Computed values

[DFT-PBEsol] Sc2ON [I41/amd]: electrical resistivity of a square nanowire 8 nm wide at 300 K = 20.7 μΩ-cm